Calculated properties

We ran PBEsol on a (010)-oriented surface of cesium triiodide in Pnma (17.0 Å slab) and found that its EA is 3.84 eV. We ran PBEsol on a (001)-oriented surface of scheelite-type hafnium germanate (7.9 Å slab) and found that its mean nearest-neighbour distance is 1.845 Å, its slab thickness d between the centres of the outermost atoms is 7.038 Å and its shortest nearest-neighbor distance is 1.793 Å. When a (11-20)-oriented surface of CdHg2Te3 in P3m1 (6.9 Å slab) is calculated with r2SCAN, the calculated energy gap is 1.23 eV. We ran PBE0@PBE on a freestanding sheet of indium monosulfide in P-6m2 (1-layer) and found that its ionization potential is 7.29 eV.